Calculated properties

r2SCAN meta-GGA run on Th2Tl2O5 [C2/m, no. 12] finished: volume = 20.8 Å³ per atom
B3LYP run on AlBi7Si8O28 [C2, no. 5] finished: volume = 13.6 Å³ per atom